Calculated properties

At the r²SCAN level, a N_i-Sc_Ga pair in hexagonal GaN (charge -1, C1 symmetry) (remark: the structure may be metastable in r2SCAN) shows a N-N bond distance at the defect site of 1.451 Å and a net spin magnetic moment of 0 Bohr magnetons.